First-principles data

clean W(110) vs. amorphous SiO$_2$ with 4.1 OH/nm², initial uptake of tricarbonyl(trimethylenemethane)ruthenium after the inhibitor acetylacetone (enol) (100 Pa; a full layer wherever it stays), precursor gas at 10 Pa / transition-state theory on r²SCAN+rVV10 (no better than guessing on published processes) (remark: this method missed its lab check on sticking probabilities; first steps on ideal surfaces, not a film's selectivity; one patch of a glass that a learned potential made; the reference surface relaxed to a lower form; the slab has a lower form; this approach missed its lab check on selectivity; uptake on W(110) is rough) / log10 of the W(110)/SiO$_2$ uptake rate ratio at 150 °C: -23.9